{"formula": "AlH(N(CH3)2)2 on the Al-terminated NiAl(100) slab", "xc": "detailed balance with unit sticking on rev-vdW-DF2", "remark": "this method missed its lab check on binding energies", "desorption rate constant at 200 °C, log10(k/s⁻¹)": -16.0, "desorption rate constant at 300 °C, log10(k/s⁻¹)": -9.8, "desorption rate constant at 400 °C, log10(k/s⁻¹)": -5.4}
{"formula": "Ir(cod)Cp adsorbed on Ir(211)", "case": "cod: 1,5-cyclooctadiene", "xc": "detailed balance with unit sticking on RPBE//rev-vdW-DF2", "remark": "the same calculation in rev-vdW-DF2 missed its lab check on binding energies; an adsorbate's ring lies on the surface, and has nearly left its metal", "desorption rate constant at 200 °C, log10(k/s⁻¹)": 5.8, "desorption rate constant at 300 °C, log10(k/s⁻¹)": 8.1, "desorption rate constant at 400 °C, log10(k/s⁻¹)": 9.7}
{"formula": "adsorbed BH2Cl on Rh(100)", "xc": "detailed balance with unit sticking on RPBE//rev-vdW-DF2", "remark": "the same calculation in rev-vdW-DF2 missed its lab check on binding energies; some starts fell apart, so it may be short-lived", "desorption rate constant at 200 °C, log10(k/s⁻¹)": 3.3, "desorption rate constant at 300 °C, log10(k/s⁻¹)": 5.6, "desorption rate constant at 400 °C, log10(k/s⁻¹)": 7.2}
{"formula": "Co(CO)3(NO) adsorbed on Co/Si-terminated CoSi2(110)", "xc": "detailed balance with unit sticking on rev-vdW-DF2", "remark": "this method missed its lab check on binding energies; a bond is so stretched that an adsorbate may be little more than its pieces; a ligand is bound by another atom than usual", "desorption rate constant at 200 °C, log10(k/s⁻¹)": -6.1, "desorption rate constant at 300 °C, log10(k/s⁻¹)": -1.7, "desorption rate constant at 400 °C, log10(k/s⁻¹)": 1.3}
{"formula": "CH2CHCHCO adsorbed on Al/Ru-terminated RuAl(110)", "xc": "detailed balance with unit sticking on rev-vdW-DF2", "remark": "this method missed its lab check on binding energies", "desorption rate constant at 200 °C, log10(k/s⁻¹)": -10.3, "desorption rate constant at 300 °C, log10(k/s⁻¹)": -5.1, "desorption rate constant at 400 °C, log10(k/s⁻¹)": -1.4}
{"formula": "CH4 on aluminum-terminated D0₂₃-structured ZrAl3(110)", "xc": "detailed balance with unit sticking on optB88-vdW//rev-vdW-DF2", "remark": "the same calculation in rev-vdW-DF2 missed its lab check on binding energies", "desorption rate constant at 200 °C, log10(k/s⁻¹)": 11.0, "desorption rate constant at 300 °C, log10(k/s⁻¹)": 11.1, "desorption rate constant at 400 °C, log10(k/s⁻¹)": 11.1}
{"formula": "CH2CCHNCH2 adsorbed on θ-CuAl2(101) (Al/Cu-terminated)", "xc": "detailed balance with unit sticking on optB88-vdW//rev-vdW-DF2", "remark": "the same calculation in rev-vdW-DF2 missed its lab check on binding energies", "desorption rate constant at 200 °C, log10(k/s⁻¹)": -9.1, "desorption rate constant at 300 °C, log10(k/s⁻¹)": -4.1, "desorption rate constant at 400 °C, log10(k/s⁻¹)": -0.6}
{"formula": "Zn(C2H5)2 adsorbed on Pt(111)", "xc": "detailed balance with unit sticking on r2SCAN+rVV10//rev-vdW-DF2", "remark": "the same calculation in rev-vdW-DF2 missed its lab check on binding energies; some starts fell apart, so it may be short-lived", "desorption rate constant at 200 °C, log10(k/s⁻¹)": -3.7, "desorption rate constant at 300 °C, log10(k/s⁻¹)": -0.3, "desorption rate constant at 400 °C, log10(k/s⁻¹)": 2.1}